When Mo$_3$WSe$_8$ [P$\bar{6}$m2, No. 187] (uniaxial [11$\bar{2}$0] strain of +1.5%, laterally clamped) is calculated with PET-OMAD-S+D3(BJ) (machine-learned potential) (remark: without LO-TO splitting), the highest phonon wavenumber at q = 0 (without LO–TO splitting) is 354 cm^-1.